DFT-PBEsol run on Nb2VRh in P4/mmm, +4.5% biaxial strain in the (001) plane finished: lowest zone-center optical phonon frequency (negative if imaginary) = 112.8 1/cm
r²SCAN+rVV10 run on HfNbPtS₆ in P3m1, on the lattice of HfTiPtS6 finished: lowest zone-center optical phonon frequency (negative if imaginary) = 24.55 1/cm
DFT-r2SCAN run on Ga3SbN3As in P3m1, on the lattice of Ga3AlN3As finished: lowest zone-center optical phonon frequency (negative if imaginary) = -74.57 1/cm
DFT-r2SCAN run on Cu₂InGaSe₂Te₂ in C2, +3% biaxial strain in the (001) plane finished: lowest zone-center optical phonon frequency (negative if imaginary) = 51.52 1/cm
PET-OMat-S (machine-learned potential) run on HfTiAl₆ in P6̄m2 finished: lowest zone-center optical phonon frequency (negative if imaginary) = 66.58 1/cm
DFT-PBEsol run on CsYIn₂Br₆ in R3, on the lattice of CsLaIn2Br6 finished: lowest zone-center optical phonon frequency (negative if imaginary) = 29.07 1/cm
DFT-PBEsol run on Ta2WTi in Fm-3m, on the lattice of Ta2WCu finished: lowest zone-center optical phonon frequency (negative if imaginary) = 139.5 1/cm
DFT-HSE06 run on Cs₂KRbAu₂P₂ in Pm, at 8 GPa finished: lowest zone-center optical phonon frequency (negative if imaginary) = 51.84 1/cm
PET-OMat-S (machine-learned potential) run on W₃MoRu₂ in Cmmm finished: lowest zone-center optical phonon frequency (negative if imaginary) = -43.37 1/cm
PET-MAD-S 1.6 (machine-learned potential) run on cadmium selenide (CdSe) in R3m finished: lowest zone-center optical phonon frequency (negative if imaginary) = 21.57 1/cm
DFT-HSE06 run on aluminum diboride (AlB₂) in P6/mmm finished: lowest zone-center optical phonon frequency (negative if imaginary) = 301.9 1/cm
DFT-r2SCAN run on Sn₃S₂BrCl in Cm, on the lattice of Pb3S2BrCl finished: lowest zone-center optical phonon frequency (negative if imaginary) = 28.16 1/cm
SevenNet-0 (machine-learned potential) run on WC-type tungsten mononitride, +2% biaxial strain in the (10-10) plane, other dimensions held finished: lowest zone-center optical phonon frequency (negative if imaginary) = 206.8 1/cm
DFT-HSE06 run on AgCuGa in P6̄m2 finished: lowest zone-center optical phonon frequency (negative if imaginary) = 30.32 1/cm
DFT-PBEsol run on Ag₂CdSiSe₄ in I4̄2m, +0.5% uniaxial strain along [001] finished: lowest zone-center optical phonon frequency (negative if imaginary) = 26.91 1/cm
DFT-PBEsol run on TaV₅W₂ in I4/mmm finished: lowest zone-center optical phonon frequency (negative if imaginary) = 132.2 1/cm, phonon contribution to the basal-plane electrical resistivity at 300 K = 15.00 μΩ-cm, c-axis ρ_e-ph at 300 K = 14.51 μΩ-cm, λ_e-ph = 0.776, electron mean free path at 300 K = 3.485 nm
DFT-PBEsol run on Ti2VGe2Si4 in C222 finished: lowest zone-center optical phonon frequency (negative if imaginary) = 119.4 1/cm, λ_e-ph = 0.222, electron mean free path at 300 K = 12.65 nm
vdW-DF3-opt2 run on Tl₃SO₄F in P4̄3m finished: lowest zone-center optical phonon frequency (negative if imaginary) = -39.97 1/cm
WC run on MgZr₃P in Pm3̄m finished: lowest zone-center optical phonon frequency (negative if imaginary) = 59.63 1/cm
DFT-r2SCAN run on RbCoSe₂ in I4̄m2 finished: lowest zone-center optical phonon frequency (negative if imaginary) = 82.14 1/cm
DFT-PBEsol run on LiScIrSb in F4̄3m finished: lowest zone-center optical phonon frequency (negative if imaginary) = 144.0 1/cm
DFT-r2SCAN run on Ti₄IrAg in P4/mmm finished: lowest zone-center optical phonon frequency (negative if imaginary) = 86.14 1/cm
PET-OMAD-S (machine-learned potential) run on BaGa₂Se₂Te₂ in Cccm finished: lowest zone-center optical phonon frequency (negative if imaginary) = 29.33 1/cm, direction-averaged lattice contribution to the thermal conductivity at 300 K = 1.221 W/mK, mean phonon thermal conductivity κ_ph at 300 K, excluding phonon-isotope scattering = 1.233 W/mK
DFT-PBEsol run on NaCrTiS₄ in Cm, at 2.5 GPa finished: lowest zone-center optical phonon frequency (negative if imaginary) = 94.67 1/cm